First-principles data

According to GGA-PBEsol, randomly placed interstitial O atoms in Co (P63/mmc) (6.2 per 100 lattice sites, begun with parallel moments) has a mean size of an atom's magnetic moment of 1.52 μB and a largest size of an atom's magnetic moment of 1.74 μB.
At the GGA-PBEsol level, randomly distributed substitutional V on Al sites in vanadium trialuminide (Al₃V) (I4/mmm, #139) (D022 structure, 6.2 per 100 lattice sites, or 8% of the Al sites, begun with parallel moments) shows a mean size of an atom's magnetic moment of 0.00 μB and a largest size of an atom's magnetic moment of 0.15 μB.